First-principles data

* stibnite Sb2S3 (Pnma), interstitial Mg: r2SCAN+rVV10 nearest-neighbor Mg-S distance (charge state +2) 2.35 Å, nearest-neighbor Mg-S distance (charge state 0) 2.35 Å
* rock salt PbS, Mg interstitial (Mg_i): DD-RSH-CAM nearest-neighbor Mg-S distance (charge state +2) 2.45 Å